CsRbK2Au2Sb2 (Pm), (001) biaxial strain, ε_∥ = -1.5%, ε_⊥ = 0 by r2SCAN meta-GGA (remark: without LO-TO splitting) -> highest Γ-point phonon frequency 179 1/cm
RbCa2Cl5 (Immm) by HSE06 hybrid DFT -> a-axis length 4.275 Å, unit-cell parameter b 7.020 Å, unit-cell parameter c 14.78 Å, D_calc 2.568 g/cm3, mean nearest-neighbour distance 2.869 Å, shortest Ca–X distance (X in the first shell) 2.712 Å
In2Ti2O7 (C2/m), (001) biaxial strain, ε_∥ = -3%, ε_⊥ = 0 by DFT (PBEsol) -> frequency of the lowest Γ-point optical mode (negative values denote imaginary frequencies) 70.52 1/cm
BaSrCu3O5 (Amm2) by SOGGA -> average volume per atom 14 Å3/atom
Sc2AsTe (R-3m) by DFT (PBEsol) -> intrinsic resistivity at 300 K 22 micro-ohm cm
CuAu-ordered copper gallium disulfide by mBEEF -> orientationally averaged effective hole mass (harmonic average) 0.490 m₀ [experimental value: CuGaS2 (phase not stated): hole mass 0.69 m_e (average)]
Li6H5F (C2/m) by PET-OMAD-S (machine-learned potential) -> bulk modulus 48 GPa
SrCaBi2O6 (R3), (10-10) biaxial strain, ε_∥ = -2.25%, ε_⊥ = 0 by r2SCAN meta-GGA -> ε(0) 20
hcp Ir (P63/mmc) by PET-OMAD-S (machine-learned potential) -> bulk modulus 361 GPa [experimental value: Ir (fcc, Fm-3m): bulk modulus 355 GPa]
AlGaP2 (Pmn2_1) by DFT (PBEsol) -> ε(0) 11
TiNb2MoN4 (P3m1) by HSEsol -> average volume per atom 10 Å3/atom
HfAlC2 (P4/mmm) by DFT (PBEsol) -> near-Fermi-level density of states (DOS, window half-width ≈ 0.2 eV) 0.591 states/eV per atom, average band velocity magnitude at E_F 4.466 10⁵ m/s, Hill shear modulus 114.3 GPa, VRH-averaged elastic modulus E 290.6 GPa, elastic modulus C11 389.2 GPa, elastic modulus C12 152.5 GPa